At the vdW-DF3-opt1 level, a thin film exposing the (001) face of MoTaB (approximately 8 Å thick, indexed in the ordered unit cell, with Re on the outermost Mo sites) shows a density of states within about 0.2 eV of the Fermi level of 0.676 states/eV per atom.

At the r2SCAN+rVV10 level, a substitutional vanadium impurity at the Cr site in CrTi in P6_3/mmc, no. 194 (1 out of 18) shows a substitution energy of -0.02 eV.

According to SG4, the (010) surface plane of Zn3MgS4 in Cm, no. 8 (7.7-Å-thick slab) has an ionization energy of 6.11 eV.

According to hybrid DFT (HSE06), Cu2AgY5 in I4/mcm, no. 140 has a density of states within about 0.4 eV of the Fermi level of 0.938 states/eV per atom.

According to DFT (PBEsol), a neutral Ge interstitial (Ge_{i}) in SiGe in Amm2, no. 38 ((10-10)-oriented, in-plane biaxial strain of +1.5%, supercell size 32 atoms) has a largest shift of a host atom of 2.068 Å.

At the WC level, a substitutional P impurity at the Se site (P_{Se}) in Sr3SeTe2 in C2/m, no. 12 (1 out of 5) (remark: doubtful: it includes the strain energy of another functional's geometry) shows a substitution energy of 3.17 eV.

At the HISS+SOC level, In5As4Sb in Imm2, no. 44 shows a calculated smallest direct gap of 0.266 eV.

At the SOGGA level, the (001) surface plane of Nb2O2F3 in C2/c, no. 15 (13.4-Å-thick slab) shows a density of states within about 0.2 eV of the Fermi level of 0.326 states/eV per atom.